Simulation summary

r2SCAN meta-GGA gives trigonal Au2YSrGe2 [P-3m1] a density of states at the Fermi level of 0.68 per eV per atom.

r2SCAN meta-GGA gives hexagonal Bi4Rh6Mg [P-6m2] an E_form of -0.06 eV/atom.

r2SCAN+U predicts that trigonal CrPbRbF6 [P3] has an E_hull of 18 meV/atom, a density of 5.51 g/cm^3 and a formation energy per atom including spin-orbit coupling of -2.884 eV/atom.

r2SCAN+rVV10 predicts that orthorhombic PdTaTe5 [Cmcm] has an interband ε2 at 0.5 eV of 54, an interband ε2 at 0.75 eV of 25, an interband ε2 at 1 eV of 19, an interband ε2 at 1.25 eV of 18, an interband ε2 at 1.5 eV of 15 and an interband ε2 at 2 eV of 14.

r2SCAN+U predicts that orthorhombic CrSr2O4 [Pnma] has a principal component of the electric field gradient at the chromium site of 0.46 ×10²¹ V/m², a chromium electric field gradient (EFG) asymmetry parameter of 0.41, an absolute value of eQV_zz/h at the chromium nucleus of 1.67 MHz and a highest pure quadrupole resonance frequency of chromium of 0.859 MHz.

HSE06 hybrid DFT predicts that monoclinic RhLuLa2O6 [P21/c] has a computed smallest direct gap of 3.82 eV and a computed electronic band gap Eg with SOC included of 3.69 eV.

r2SCAN meta-GGA predicts that rhombohedral Ba7PtB6O18 [R-3] has a compression modulus of 72 GPa.

r2SCAN meta-GGA gives V3P [P42/n] (remark: metallic, and in good metals electrons carry most of the heat) a K/G of 2.17, a longitudinal sound velocity of 7.60 km/s, a shear wave velocity of 4.06 km/s, a vm of 4.54 km/s, a θD of 578 K and an amorphous limit of the lattice thermal conductivity of 1.6 W m-1 K-1.